Relaxed structures from a DFT study of Au on Al's site in GaAl7N8 (Cm)

They can include metastable forms and reference structures, such as a clean host or a free molecule. Learned potentials proposed many of the starting structures, and made any amorphous part.

A periodic cell (Al27AuGa4N32, charge +1, atomic moments summing to 2.3 μB), relaxed in r2SCAN with forces of up to 0.12 eV/Å left:
64
Lattice="-5.0094 -6.2314 -5.3961 5.0094 -6.2314 5.3961 -5.0098 -6.2314 5.3975" pbc="T T T"
Al -5.02 -7.847 -2.714
Al -7.519 -9.353 -1.808
N -4.373 -9.366 -1.837
Al -2.482 -9.352 -1.813
Al -2.441 -6.254 -1.79
Al -2.41 -3.097 -1.785
N -4.334 -6.421 -1.693
N -6.956 -9.337 -0.01
Ga -5.012 -9.339 -0.011
N -1.902 -9.348 -0.003
N -1.944 -6.233 0.016
Ga -0.002 -6.224 0.013
N -1.888 -3.113 0.023
Al 0.009 -3.121 0.016
Al -5.017 -6.247 0.06
Al -2.551 -10.899 0.849
Al -7.437 -10.912 0.885
N -4.429 -10.935 0.911
N -4.387 -7.777 0.933
Al -2.502 -7.796 0.907
N 0.615 -7.821 0.921
Al -2.498 -4.67 0.908
N 0.62 -4.643 0.924
N 0.616 -1.584 0.92
N -6.893 -14.029 2.693
Al -5.004 -14.02 2.699
N -1.897 -14.021 2.703
N -6.918 -10.911 2.705
Al -5.001 -10.907 2.703
N -2.145 -10.901 2.697
Au -0.014 -10.902 2.715
Al -5.007 -7.786 2.695
N -1.898 -7.796 2.703
Al -0.013 -7.734 2.681
N -1.894 -4.669 2.7
Al 0.001 -4.671 2.697
N -4.374 -6.236 3.536
N -4.409 -15.576 3.576
N -4.413 -12.47 3.572
Al -2.534 -12.507 3.623
N -4.451 -9.337 3.608
Al -2.563 -9.301 3.618
Al -2.483 -6.225 3.592
N 0.601 -6.213 3.595
Al 2.501 -6.226 3.581
N 0.711 -9.156 3.67
Ga -5.03 -6.276 5.348
Al -5.017 -15.534 5.356
N -1.904 -12.463 5.4
N -1.958 -9.345 5.393
N -1.89 -6.247 5.39
Al 0.007 -6.237 5.389
N 3.05 -6.229 5.39
Ga -0.018 -9.329 5.452
N -4.318 -17.111 6.108
Al -2.5 -14.022 6.304
Al -2.502 -10.908 6.303
N 0.615 -10.933 6.312
Al -2.5 -7.782 6.304
Al 2.507 -7.789 6.303
N 0.622 -7.74 6.331
N -1.887 -14.005 8.09
N -1.888 -10.909 8.092
Al 0.007 -10.907 8.095

A periodic cell (Al27AuGa4N32, charge +3, atomic moments summing to 0.8 μB), relaxed in r2SCAN with forces of up to 0.13 eV/Å left:
64
Lattice="-5.0094 -6.2314 -5.3961 5.0094 -6.2314 5.3961 -5.0098 -6.2314 5.3975" pbc="T T T"
Al -5.03 -7.879 -2.724
Al -7.509 -9.362 -1.806
N -4.363 -9.364 -1.821
Al -2.47 -9.355 -1.81
Al -2.41 -6.264 -1.782
Al -2.372 -3.093 -1.784
N -4.366 -6.398 -1.684
N -6.952 -9.338 -0.001
Ga -4.998 -9.338 0.002
N -1.896 -9.34 -0.001
N -1.94 -6.232 0.012
N -1.883 -3.111 0.016
Al -2.522 -10.897 0.825
N 0.673 -10.834 0.767
Al -7.407 -10.905 0.886
N -4.4 -10.936 0.925
N -4.382 -7.775 0.94
Al -2.496 -7.794 0.908
N 0.624 -7.803 0.912
Al -2.482 -4.667 0.915
N 0.623 -4.636 0.927
N 0.625 -1.575 0.924
Al -0.021 -7.708 2.649
N -6.886 -14.025 2.699
Al -4.987 -14.023 2.695
N -1.892 -14.034 2.701
N -6.928 -10.915 2.709
Al -4.998 -10.909 2.705
N -2.009 -10.926 2.7
Au 0.073 -10.923 2.726
Al -4.989 -7.787 2.706
N -1.892 -7.793 2.703
N -1.883 -4.671 2.702
Al 0.004 -4.672 2.697
N -4.399 -15.573 3.583
N -4.384 -12.461 3.559
Al -2.507 -12.54 3.643
N -4.422 -9.349 3.604
Al -2.538 -9.287 3.629
N 0.696 -9.198 3.617
N -4.364 -6.223 3.553
Al -2.47 -6.218 3.596
N 0.616 -6.224 3.601
Al 2.519 -6.223 3.581
Al -5.028 -15.488 5.341
N -1.898 -12.463 5.412
Ga -4.993 -12.438 5.401
Al -4.985 -9.352 5.412
N -1.946 -9.345 5.397
Ga -5.032 -6.286 5.35
N -1.887 -6.237 5.398
Al 0.018 -6.236 5.39
N 3.065 -6.231 5.391
Al -0.02 -12.479 5.499
Ga -0.021 -9.343 5.465
Al -2.492 -14.018 6.31
Al -2.497 -10.907 6.313
N 0.629 -10.93 6.314
Al -2.488 -7.78 6.308
Al 2.521 -7.791 6.302
N 0.63 -7.749 6.315
N -1.878 -14.01 8.098
N -1.881 -10.907 8.095
Al 0.01 -10.897 8.101

A periodic cell (Al27AuGa4N32, charge -1, atomic moments summing to 0.8 μB), relaxed in r2SCAN with forces of up to 0.15 eV/Å left:
64
Lattice="-5.0094 -6.2314 -5.3961 5.0094 -6.2314 5.3961 -5.0098 -6.2314 5.3975" pbc="T T T"
Al -5.079 -7.831 -2.698
Au -2.686 -6.087 -1.884
N -4.407 -9.35 -1.83
Al -2.509 -9.343 -1.801
Al -2.49 -3.099 -1.794
N -4.82 -6.281 -1.745
N -6.927 -12.455 0.004
Al -5.022 -12.458 0.006
N -1.959 -12.455 0.003
Ga -0.011 -12.46 0.012
N -6.987 -9.312 -0.017
Ga -5.039 -9.339 0.006
N -1.917 -9.333 0.007
Al -0.012 -9.336 0.013
Ga -0.014 -6.22 0.007
N -1.916 -3.105 0.01
Al -0.008 -3.114 0.007
N -1.908 -6.204 0.24
Al -7.513 -10.885 0.896
N -4.379 -10.932 0.891
Al -2.508 -10.892 0.89
N 0.599 -10.869 0.939
Al -2.526 -7.79 0.93
N 0.597 -7.825 0.939
Al -2.529 -4.641 0.942
N 0.599 -4.62 0.94
N 0.589 -1.588 0.932
N -4.423 -7.761 0.952
N -6.84 -14.215 2.569
N -6.742 -10.646 2.556
Al -5.009 -14.016 2.694
N -1.966 -14.047 2.681
Al -4.939 -10.882 2.691
N -1.947 -10.88 2.687
Al -0.049 -10.901 2.714
Al -5.029 -7.786 2.729
N -1.909 -7.796 2.729
Al -0.017 -7.792 2.71
Al -0.023 -4.67 2.71
N -1.918 -4.647 2.74
N -4.434 -15.581 3.617
Al -2.547 -15.57 3.601
N -4.379 -12.459 3.567
Al -2.463 -12.466 3.612
N 0.614 -9.354 3.562
N -4.402 -9.323 3.623
Al -2.523 -9.341 3.599
N -4.395 -6.223 3.572
Al -2.499 -6.224 3.599
N 0.57 -6.231 3.6
Al 2.474 -6.221 3.607
N -1.97 -9.363 5.376
Ga -0.028 -9.346 5.403
N -1.975 -12.454 5.454
Al -0.074 -12.467 5.468
Al -2.532 -14.015 6.332
Al -2.53 -10.89 6.33
N 0.581 -10.929 6.342
Al -2.52 -7.796 6.289
N 0.609 -7.752 6.299
Al 2.486 -7.784 6.291
N -1.917 -13.981 8.121
N -1.92 -10.923 8.121
Al -0.027 -10.896 8.121

A periodic cell (Al55AuGa8N64, atomic moments summing to 1.5 μB), relaxed in r2SCAN with forces of up to 0.19 eV/Å left:
128
Lattice="-10.0192 -6.2314 0.0014 10.0192 -6.2314 -0.0014 -0.0004 -6.2314 10.7936" pbc="T T T"
N -1.901 -9.348 0.003
Al 0.004 -9.343 0.001
N -6.908 -6.228 0.01
Al -4.997 -6.228 0.007
Al 5.006 -6.231 0
N 8.056 -6.232 0.001
Ga 10.009 -6.231 0.007
N -1.897 -3.112 0
Al 0.005 -3.116 -0.001
Al -2.513 -10.9 0.905
N 0.613 -10.869 0.924
Al 2.507 -10.874 0.869
Al -7.519 -7.802 0.883
N -4.38 -7.756 0.917
Al -2.493 -7.792 0.902
N 0.615 -7.82 0.925
Al 2.514 -7.78 0.906
N 5.614 -7.757 0.922
Al 7.505 -7.795 0.903
N -4.367 -4.703 0.908
Al -2.486 -4.67 0.897
Al 2.511 -4.678 0.908
N 5.615 -4.705 0.922
N 0.613 -4.639 0.926
N 0.611 -1.592 0.925
N 3.215 -10.623 2.562
N -6.841 -8.02 2.609
N -1.914 -10.891 2.696
Al -0.022 -10.876 2.691
Al 5.056 -10.863 2.684
Al -4.978 -7.814 2.698
N -1.902 -7.792 2.703
Al -0.003 -7.784 2.7
Al 5.009 -7.78 2.706
N 8.103 -7.805 2.692
N 3.111 -7.734 2.701
N -1.905 -4.671 2.702
Al -0.006 -4.681 2.701
N 3.111 -4.705 2.701
Al 5.011 -4.68 2.706
Al -0.025 -1.596 2.691
Au 2.534 -12.405 3.479
Al -2.478 -12.464 3.6
N 0.359 -12.475 3.609
Al -7.514 -9.405 3.613
N -4.402 -9.36 3.613
Al -2.512 -9.348 3.601
N 0.62 -9.338 3.562
Al 2.516 -9.28 3.597
N 5.626 -9.327 3.613
Al 7.51 -9.344 3.602
N -4.397 -6.226 3.555
Al -2.489 -6.232 3.598
N 0.583 -6.231 3.604
Al 2.49 -6.224 3.599
N 5.644 -6.229 3.565
N 0.612 -3.131 3.567
N -1.927 -12.465 5.419
Al -0.028 -12.469 5.439
N -6.917 -9.365 5.408
Al -5.007 -9.353 5.404
N -1.954 -9.352 5.401
Ga 10.01 -9.352 5.402
Ga -0.005 -9.349 5.398
N 3.103 -9.336 5.399
Al 5.014 -9.343 5.399
N 8.064 -9.346 5.402
Ga -4.974 -6.233 5.412
N -1.909 -6.233 5.402
Al -0.001 -6.233 5.403
N 3.048 -6.232 5.4
Ga 5.006 -6.232 5.394
N 3.12 -12.476 5.586
Al 2.493 -14.062 6.32
Al -2.516 -14.021 6.314
N 0.607 -13.996 6.328
Al -7.515 -10.914 6.314
N -4.404 -10.876 6.329
Al -2.514 -10.907 6.312
N 0.61 -10.938 6.323
Al 2.497 -10.874 6.315
N 5.634 -10.863 6.324
Al 7.522 -10.905 6.309
N -4.382 -7.833 6.325
Al -2.494 -7.792 6.309
N 0.611 -7.757 6.326
Al 2.506 -7.786 6.31
N 5.614 -7.821 6.327
N 0.61 -4.711 6.327
Al -5.011 -14.022 8.105
N -1.903 -14.018 8.103
Al -0.005 -14.021 8.105
N 3.112 -14.032 8.101
N -6.912 -10.905 8.104
Al -5.011 -10.903 8.106
N -1.899 -10.909 8.102
Al -0.001 -10.906 8.103
N 3.111 -10.893 8.102
Al 5.011 -10.901 8.098
N 8.12 -10.911 8.102
Al 10.018 -10.91 8.104
Al -5.008 -7.794 8.099
N -1.896 -7.785 8.103
Al 0.001 -7.787 8.104
N 3.108 -7.792 8.103
Al -2.491 -15.58 8.997
N 0.587 -15.58 8.993
Al 2.49 -15.577 8.979
Al -7.499 -12.464 9
N -4.419 -12.463 8.998
Al -2.515 -12.463 8.993
N 0.626 -12.463 8.952
Al 2.524 -12.463 8.986
N 5.598 -12.463 8.992
Al 7.502 -12.464 8.992
N -4.381 -9.347 8.957
Al -2.489 -9.347 8.996
N 0.591 -9.348 8.994
Al 2.493 -9.347 8.986
N 5.635 -9.347 8.958
N 0.625 -6.233 8.967
N 3.05 -15.554 10.754
Ga 5.001 -15.578 10.789
N -1.945 -12.464 10.789
Ga 0.007 -12.462 10.789
N 3.102 -12.459 10.788
N 3.05 -9.358 10.773
Ga 5.003 -9.345 10.792

A periodic cell (Al55AuGa8N64, charge +2, atomic moments summing to 1.5 μB), relaxed in r2SCAN:
128
Lattice="-10.0192 -6.2314 0.0014 10.0192 -6.2314 -0.0014 -0.0004 -6.2314 10.7936" pbc="T T T"
N -1.905 -9.352 0.003
N 3.103 -6.231 0.004
Al 5.008 -6.231 0.002
N -1.904 -3.112 0.004
Al 2.488 -10.899 0.826
Al -7.531 -7.796 0.828
Al -2.51 -10.904 0.896
N 0.612 -10.875 0.922
N -4.385 -7.757 0.906
Al -2.49 -7.794 0.894
N 0.606 -7.824 0.926
Al 2.501 -7.778 0.905
N 5.62 -7.757 0.924
Al 7.509 -7.79 0.895
N -4.385 -4.705 0.905
Al -2.489 -4.669 0.894
Al 2.501 -4.684 0.905
N 5.62 -4.705 0.923
N 0.606 -4.638 0.926
N 0.612 -1.587 0.922
N 3.174 -10.731 2.59
N -6.846 -7.962 2.592
N -1.904 -10.908 2.704
Al -0.025 -10.847 2.671
Al -4.93 -7.818 2.68
N -1.915 -7.794 2.703
Al -0.01 -7.782 2.698
N 3.107 -7.766 2.699
Al 5.005 -7.777 2.696
N 8.115 -7.787 2.703
N -1.915 -4.67 2.703
Al -0.01 -4.681 2.698
N 3.107 -4.697 2.699
Al 5.005 -4.686 2.695
Al -4.93 -4.645 2.679
Al -0.024 -1.617 2.671
Al -2.507 -12.463 3.603
N 0.456 -12.463 3.617
Au 2.535 -12.461 3.624
Al -7.519 -9.419 3.617
N -4.411 -9.362 3.602
Al -2.508 -9.349 3.604
N 0.617 -9.343 3.567
Al 2.5 -9.275 3.616
N 5.608 -9.332 3.601
Al 7.511 -9.346 3.603
N -4.424 -6.231 3.563
Al -2.483 -6.232 3.6
N 0.577 -6.231 3.599
Al 2.482 -6.231 3.599
N 5.629 -6.231 3.563
N 0.618 -3.12 3.567
N -1.918 -12.463 5.403
N -6.918 -9.351 5.399
Al -5.005 -9.36 5.402
N -1.962 -9.35 5.4
Ga 10.001 -9.353 5.406
Ga -0.018 -9.34 5.407
N 3.101 -9.344 5.398
Al 5.014 -9.334 5.4
N 8.057 -9.345 5.398
Ga -4.937 -6.231 5.437
N -1.921 -6.231 5.4
Al -0.005 -6.231 5.401
N 3.043 -6.232 5.394
Ga 4.995 -6.231 5.396
Al -0.036 -12.463 5.481
N 3.101 -12.464 5.615
Al -2.516 -14.025 6.316
N 0.608 -13.993 6.33
Al -7.522 -10.915 6.309
N -4.403 -10.878 6.322
Al -2.516 -10.901 6.316
N 0.608 -10.932 6.33
N 5.623 -10.857 6.327
Al 7.525 -10.904 6.312
N -4.396 -7.837 6.328
Al -2.494 -7.791 6.313
N 0.604 -7.757 6.322
Al 2.497 -7.78 6.308
N 5.616 -7.816 6.32
N 0.604 -4.705 6.322
Al 2.483 -14.093 6.361
Al 2.483 -10.834 6.362
Al -5.01 -14.021 8.1
N -1.903 -14.017 8.1
Al -0.011 -14.022 8.118
N 3.114 -14.032 8.12
Al 5.016 -14.025 8.113
N -6.912 -10.902 8.095
Al -5.01 -10.905 8.101
N -1.903 -10.909 8.1
Al -0.011 -10.904 8.118
N 3.114 -10.894 8.12
Al 5.015 -10.901 8.113
N 8.117 -10.909 8.099
Al 10.015 -10.907 8.101
N -1.902 -7.786 8.101
Al -0.004 -7.787 8.103
N 3.107 -7.793 8.093
Al -2.492 -15.58 8.995
N 0.588 -15.58 8.997
Al 2.486 -15.59 8.987
Al -7.501 -12.463 8.978
N -4.421 -12.463 8.99
Al -2.518 -12.463 8.99
N 0.624 -12.463 8.958
Al 2.518 -12.463 9.005
N 5.598 -12.463 8.995
Al 7.502 -12.463 8.987
N -4.386 -9.351 8.956
Al -2.491 -9.347 8.995
N 0.588 -9.346 8.997
Al 2.487 -9.337 8.987
N 5.633 -9.344 8.955
N 0.623 -6.231 8.96
Al -0.006 -15.573 10.789
N 3.055 -15.564 10.779
N -6.911 -12.463 10.787
Al -4.997 -12.463 10.782
N -1.957 -12.463 10.79
Ga -0.003 -12.462 10.792
N 8.055 -12.463 10.79
Ga 9.997 -12.462 10.781
Al -0.005 -9.352 10.789
N 3.055 -9.361 10.779
Ga 5.011 -9.354 10.782
Ga -5.008 -9.339 10.784

A periodic cell (Al55AuGa8N64, charge -2), relaxed in r2SCAN with forces of up to 0.11 eV/Å left:
128
Lattice="-10.0192 -6.2314 0.0014 10.0192 -6.2314 -0.0014 -0.0004 -6.2314 10.7936" pbc="T T T"
Ga -0.013 -12.463 0.017
Ga 4.985 -9.363 0.01
Ga -5.035 -9.331 0.01
Al 0.007 -9.347 0.004
Al -4.999 -6.232 0.013
Ga 0.017 -6.231 0.003
N 3.099 -6.233 0.003
Al 5 -6.232 0.001
N 8.046 -6.232 -0.001
Al 0.005 -3.117 0.004
Al -2.525 -10.891 0.9
N 0.601 -10.867 0.92
Al 2.507 -10.913 0.924
Al -7.515 -7.785 0.919
N -4.349 -7.753 0.906
Al -2.476 -7.791 0.904
N 0.625 -7.823 0.927
Al 2.527 -7.796 0.924
N 5.605 -7.762 0.917
Al 7.496 -7.803 0.901
N -4.356 -4.711 0.91
Al -2.481 -4.673 0.906
Al 2.528 -4.669 0.923
N 5.604 -4.701 0.916
N 0.625 -4.64 0.927
N 0.599 -1.597 0.917
N -6.76 -8.066 2.544
N 3.236 -10.659 2.563
Al -4.991 -10.907 2.718
Al -0.036 -10.884 2.697
N -1.946 -10.849 2.669
Al -4.975 -7.8 2.697
N -1.882 -7.786 2.703
Al 0.014 -7.788 2.707
N 3.123 -7.754 2.719
Al 5.028 -7.789 2.716
N 8.078 -7.844 2.671
Al 9.993 -7.8 2.7
Al -4.991 -4.668 2.7
N -1.883 -4.678 2.703
Al 0.013 -4.675 2.706
N 3.123 -4.714 2.719
Au 2.292 -12.528 3.478
Al -2.374 -12.462 3.601
N 0.084 -12.452 3.623
Al -7.486 -9.351 3.595
N -4.388 -9.354 3.624
Al 7.507 -9.358 3.599
Al -2.511 -9.336 3.601
N 0.626 -9.339 3.561
Al 2.535 -9.348 3.592
N 5.628 -9.344 3.62
N -4.354 -6.233 3.563
Al -2.474 -6.231 3.602
N 0.597 -6.232 3.606
Al 2.504 -6.233 3.603
N 5.685 -6.232 3.561
N 0.624 -3.126 3.56
Ga 0.007 -15.567 5.394
Ga -4.987 -12.463 5.386
Al -0.046 -12.461 5.437
Ga 5.005 -12.463 5.397
N -6.909 -9.356 5.411
N -1.944 -9.351 5.404
Ga 0.007 -9.357 5.394
Al 5.014 -9.359 5.402
Al -5.004 -9.336 5.404
N 3.109 -9.34 5.409
N 8.074 -9.343 5.402
N -1.886 -6.231 5.409
Al 0.017 -6.231 5.404
N 3.066 -6.232 5.403
N -1.963 -12.462 5.47
N 3.153 -12.46 5.642
Al -2.523 -14.026 6.32
N 0.606 -13.988 6.337
Al 2.509 -14.014 6.301
Al -7.503 -10.904 6.305
N -4.411 -10.866 6.334
Al -2.523 -10.899 6.32
N 0.607 -10.936 6.337
Al 2.51 -10.91 6.305
N 5.653 -10.863 6.332
Al 7.528 -10.904 6.305
N -4.366 -7.831 6.333
Al -2.491 -7.79 6.306
N 0.619 -7.758 6.327
Al 2.516 -7.791 6.304
N 5.608 -7.83 6.332
N 0.619 -4.704 6.326
N -1.904 -14.021 8.111
Al -0.003 -14.021 8.105
N 3.103 -14.049 8.119
Al 4.998 -14.023 8.092
Al -10.017 -10.909 8.103
N -6.913 -10.907 8.102
Al -5.015 -10.901 8.108
N -1.904 -10.905 8.111
Al -0.002 -10.905 8.105
N 3.104 -10.879 8.12
Al 4.998 -10.903 8.092
N 8.123 -10.91 8.104
N -1.897 -7.785 8.106
Al 0.002 -7.786 8.102
N 3.106 -7.789 8.1
Al 5.005 -7.794 8.106
Al -2.496 -15.579 8.999
N 0.583 -15.581 8.995
Al 2.489 -15.584 8.991
Al -7.501 -12.464 9.002
N -4.417 -12.463 8.996
Al -2.514 -12.463 8.997
N 0.628 -12.463 8.957
Al 2.531 -12.464 8.985
N 5.595 -12.463 8.993
Al 7.498 -12.463 8.991
N 5.631 -9.351 8.961
N -4.389 -9.345 8.963
Al -2.497 -9.347 9
N 0.582 -9.345 8.995
Al 2.488 -9.344 8.989
N 0.619 -6.232 8.965
N -1.898 -15.579 10.788
N 3.038 -15.575 10.767
N -6.904 -12.464 10.786
N -1.934 -12.462 10.789
N 3.037 -9.354 10.764
N -1.901 -9.348 10.789

A periodic cell (Al55AuGa8N64, charge -1, atomic moments summing to 0.8 μB), relaxed in r2SCAN:
128
Lattice="-10.0192 -6.2314 0.0014 10.0192 -6.2314 -0.0014 -0.0004 -6.2314 10.7936" pbc="T T T"
N -1.899 -9.351 0.003
Al 0.006 -9.352 0.006
Ga 4.988 -9.356 0
Al -5 -6.231 0.004
Ga 0.014 -6.231 0
Al 5.001 -6.231 -0.001
N 8.047 -6.232 0.002
Ga 10.006 -6.231 0.013
N -1.898 -3.113 0.003
Al 0.007 -3.11 0.006
Ga 4.988 -3.106 0.001
Al -2.521 -10.898 0.908
N 0.607 -10.874 0.929
Al 2.509 -10.894 0.886
Al -7.509 -7.8 0.892
N -4.361 -7.754 0.904
Al -2.486 -7.791 0.903
N 0.614 -7.824 0.928
Al 2.516 -7.792 0.908
N 5.607 -7.76 0.921
Al 7.498 -7.797 0.906
N -4.36 -4.709 0.902
Al -2.485 -4.673 0.902
Al 2.516 -4.671 0.908
N 5.607 -4.703 0.921
N 0.614 -4.638 0.929
N 0.607 -1.588 0.929
N 3.222 -10.642 2.538
N -6.804 -8.043 2.548
Al -5.015 -10.906 2.711
N -1.924 -10.886 2.693
Al -0.023 -10.884 2.704
Al -4.994 -7.811 2.682
N -1.897 -7.791 2.705
Al 0.002 -7.789 2.707
Al 5.004 -7.787 2.709
N 8.096 -7.809 2.691
N 3.107 -7.747 2.704
Al -4.988 -4.65 2.68
N -1.898 -4.673 2.705
Al 0.002 -4.673 2.707
N 3.107 -4.715 2.704
Al -0.022 -1.58 2.703
Al -2.468 -12.463 3.606
N 0.294 -12.464 3.636
Au 2.463 -12.438 3.58
Al -7.494 -9.366 3.588
N -4.397 -9.357 3.612
Al -2.514 -9.347 3.602
N 0.618 -9.34 3.566
Al 2.524 -9.326 3.586
N 5.623 -9.336 3.611
Al 7.506 -9.348 3.601
N -4.394 -6.231 3.557
Al -2.497 -6.232 3.599
N 0.582 -6.232 3.606
Al 2.49 -6.231 3.598
N 5.644 -6.231 3.564
N 0.619 -3.123 3.567
Ga -0.004 -15.575 5.399
N -1.951 -12.463 5.438
Al -0.045 -12.463 5.448
Ga 5.004 -12.464 5.405
N -6.92 -9.356 5.403
Ga -0.004 -9.352 5.399
Al -5.013 -9.345 5.397
N -1.955 -9.349 5.404
N 3.099 -9.34 5.401
Al 5.006 -9.35 5.396
N 8.064 -9.347 5.403
N -1.907 -6.232 5.403
Al -0.002 -6.231 5.403
N 3.046 -6.232 5.4
Ga 5.006 -6.231 5.393
N 3.106 -12.466 5.667
Al -2.522 -14.025 6.317
N 0.596 -13.993 6.337
Al 2.489 -14.049 6.328
Al -7.513 -10.904 6.305
N -4.41 -10.869 6.327
Al -2.522 -10.902 6.317
N 0.596 -10.933 6.336
Al 2.49 -10.88 6.326
N 5.633 -10.864 6.323
Al 7.515 -10.906 6.308
N -4.385 -7.831 6.324
Al -2.503 -7.789 6.309
N 0.609 -7.755 6.326
Al 2.506 -7.791 6.304
N 5.609 -7.825 6.325
N 0.609 -4.708 6.326
N -1.905 -14.022 8.108
Al -0.006 -14.023 8.11
N 3.106 -14.046 8.119
N -6.916 -10.908 8.098
Al -5.016 -10.904 8.103
N -1.905 -10.905 8.109
Al -0.006 -10.903 8.109
N 3.105 -10.882 8.118
Al 5 -10.897 8.096
N 8.119 -10.913 8.102
Al 10.016 -10.91 8.103
Al -5.019 -7.798 8.097
N -1.9 -7.783 8.104
Al -0.003 -7.785 8.104
N 3.103 -7.788 8.096
Al 5.003 -7.791 8.101
Al -2.496 -15.583 9.001
N 0.582 -15.584 8.997
Al 2.487 -15.583 8.983
Al -7.501 -12.464 9
N -4.417 -12.463 8.992
Al -2.515 -12.464 8.995
N 0.624 -12.463 8.955
Al 2.525 -12.463 8.985
N 5.59 -12.463 8.988
Al 7.494 -12.464 8.993
N -4.386 -9.35 8.959
Al -2.495 -9.344 9.001
N 0.583 -9.342 8.997
Al 2.488 -9.344 8.984
N 5.632 -9.345 8.958
N 0.619 -6.232 8.967
N 3.04 -15.566 10.753
N -6.908 -12.463 10.788
N -1.936 -12.464 10.79
N 3.099 -12.463 10.792
N 3.04 -9.359 10.755

A periodic cell (Al55AuGa8N64, charge +1, atomic moments summing to 2.3 μB), relaxed in r2SCAN:
128
Lattice="-10.0192 -6.2314 0.0014 10.0192 -6.2314 -0.0014 -0.0004 -6.2314 10.7936" pbc="T T T"
N -1.901 -9.35 0.001
N -6.908 -6.232 0
N 3.102 -6.231 0
N -1.9 -3.113 0.001
Al 2.491 -10.898 0.847
Al -7.529 -7.797 0.849
Al -2.519 -10.9 0.898
N 0.61 -10.875 0.923
N -4.375 -7.756 0.91
Al -2.485 -7.792 0.897
N 0.612 -7.824 0.923
Al 2.507 -7.781 0.904
N 5.613 -7.758 0.919
Al 7.501 -7.794 0.896
N -4.375 -4.706 0.91
Al -2.485 -4.671 0.896
Al 2.507 -4.681 0.904
N 5.613 -4.704 0.919
N 0.612 -4.638 0.924
N 0.61 -1.587 0.923
N 3.194 -10.73 2.593
N -6.825 -7.965 2.595
N -1.925 -10.894 2.695
Al -0.046 -10.861 2.676
Al -4.935 -7.809 2.689
N -1.902 -7.793 2.702
Al -0.001 -7.786 2.699
N 3.111 -7.768 2.699
Al 5.012 -7.782 2.699
N 8.094 -7.801 2.693
Al -4.935 -4.654 2.689
N -1.903 -4.67 2.702
Al -0.001 -4.677 2.699
N 3.111 -4.695 2.699
Al 5.012 -4.681 2.699
Al -0.046 -1.602 2.676
Al -2.495 -12.463 3.599
N 0.356 -12.463 3.605
Au 2.48 -12.462 3.588
Al -7.512 -9.405 3.612
N -4.406 -9.357 3.606
Al -2.511 -9.347 3.603
N 0.621 -9.348 3.562
Al 2.507 -9.29 3.611
N 5.613 -9.337 3.605
Al 7.508 -9.348 3.601
N -4.392 -6.231 3.564
Al -2.474 -6.231 3.6
N 0.586 -6.231 3.598
Al 2.492 -6.231 3.597
N 5.632 -6.231 3.561
N 0.621 -3.115 3.562
N -1.936 -12.463 5.414
Al -5.002 -9.351 5.402
N -1.955 -9.352 5.399
N -6.916 -9.349 5.4
Ga -0.01 -9.346 5.402
N 3.103 -9.346 5.399
Al 5.016 -9.343 5.4
N 8.064 -9.343 5.397
Ga 10.009 -9.348 5.401
Ga -4.939 -6.231 5.426
N -1.905 -6.231 5.402
Al 0.005 -6.231 5.401
N 3.048 -6.232 5.395
Ga 5.004 -6.231 5.395
Al -0.05 -12.463 5.456
N 3.138 -12.463 5.604
Al 2.492 -14.07 6.344
Al -2.519 -14.024 6.313
N 0.612 -13.987 6.324
Al -7.514 -10.91 6.308
N -4.406 -10.873 6.324
Al -2.519 -10.902 6.313
N 0.612 -10.938 6.323
Al 2.493 -10.857 6.345
N 5.64 -10.858 6.327
Al 7.532 -10.902 6.31
N -4.379 -7.835 6.328
Al -2.487 -7.792 6.311
N 0.612 -7.758 6.322
Al 2.505 -7.784 6.307
N 5.613 -7.821 6.322
N 0.612 -4.704 6.322
Al -5.009 -14.022 8.101
N -1.901 -14.018 8.1
Al -0.006 -14.02 8.108
N 3.117 -14.033 8.114
Al -10.018 -10.908 8.104
N -6.91 -10.903 8.098
Al -5.009 -10.904 8.101
N -1.9 -10.908 8.1
Al -0.005 -10.906 8.108
N 3.116 -10.893 8.114
Al 5.018 -10.9 8.104
N 8.125 -10.909 8.101
Al -5 -7.794 8.106
N -1.895 -7.786 8.102
Al 0.002 -7.786 8.102
N 3.109 -7.792 8.097
Al -2.489 -15.58 8.995
N 0.591 -15.578 8.994
Al 2.491 -15.585 8.986
Al -7.498 -12.463 8.987
N -4.419 -12.463 8.993
Al -2.515 -12.463 8.989
N 0.628 -12.463 8.953
Al 2.523 -12.463 8.997
N 5.6 -12.463 8.992
Al 7.504 -12.463 8.987
N -4.382 -9.351 8.957
Al -2.488 -9.346 8.995
N 0.592 -9.347 8.994
Al 2.492 -9.341 8.986
N 5.637 -9.344 8.955
N 0.626 -6.231 8.962
Al -0.001 -15.575 10.789
N 3.053 -15.569 10.777
Al -4.994 -12.463 10.79
N -1.948 -12.463 10.788
Ga 0.003 -12.462 10.788
Al 5.005 -12.463 10.792
N 8.05 -12.463 10.791
Ga 9.996 -12.462 10.787
N 3.053 -9.357 10.778
Ga -5.01 -9.346 10.786
Al 0 -9.35 10.789
Ga 5.009 -9.347 10.785
